{"formula": "MgZnO2 (Pmc21) with 12.5% of the Zn sites occupied by Si (2.6×10²¹ cm⁻³)", "case": "ordered alloy, periodic array of neutral dopants, at the undoped r2SCAN lattice, a competing form, site symmetry m", "xc": "r²SCAN", "remark": "not checked against measurements", "energy relative to the preferred form with site symmetry m [eV]": 0.44, "average Si nearest-neighbor distance [Å]": 1.662, "smallest first-neighbour distance around silicon [Å]": 1.661, "longest bond distance from Si to its first coordination shell [Å]": 1.664, "shift of Si away from its nominal lattice site [Å]": 0.04}